Relaxed structures from a DFT study of a free-standing 1.35 nm thick (100) film of HfN (Fm-3m); 6 atomic layers

They can include metastable forms, forms that only their symmetry keeps from distorting, and reference structures, such as a clean host or a free molecule. Many lattices were held, and may come from another functional.

A film (6 Hf and 6 N atoms), relaxed in PBEsol:
12
Lattice="3.1866 0 0 0 3.1866 0 0 0 26.3" pbc="T T F"
N 0 0 7.473
Hf 1.593 1.593 7.667
Hf 0 0 9.813
N 1.593 1.593 9.764
Hf 1.593 1.593 11.987
N 0 0 12.08
N 1.593 1.593 14.22
Hf 0 0 14.313
N 0 0 16.536
Hf 1.593 1.593 16.487
Hf 0 0 18.633
N 1.593 1.593 18.827

A film (6 Hf and 6 N atoms), relaxed in r2SCAN:
12
Lattice="3.1866 0 0 0 3.1866 0 0 0 26.3" pbc="T T F"
N 0 0 7.435
Hf 1.593 1.593 7.632
N 1.593 1.593 9.738
Hf 0 0 9.794
Hf 1.593 1.593 11.97
N 0 0 12.082
N 1.593 1.593 14.218
Hf 0 0 14.33
Hf 1.593 1.593 16.506
N 0 0 16.562
Hf 0 0 18.668
N 1.593 1.593 18.865
